First-principles data

Si(100)-(2×1), with one H on each dimer atom, etch step (*Si)SiCl3 + HCl(g) → *SiH + SiCl4(g) (HCl breaking the last Si-Si back bond; once the site has reacted with 2 HCl), 1.18 nm² cell by ωB97M-V//r2SCAN+rVV10 (remark: not checked against measurements) → binding energy of the reactant on the surface before reaction (negative if bound) -0.17 eV